Simulation summary

Q: What does r²SCAN give for tetragonal N2Pu2Te (No. 139)?
A: The site moments (Pu) is 3.73 μB, the site moments (N) is -0.31 μB and the site moments (Te) is -0.17 μB.

Task: estimate the r²SCAN result for rhombohedral B6CeCo12 (No. 166).
Answer: site moments (Ce) -0.81 μB and site moments (B) -0.07 μB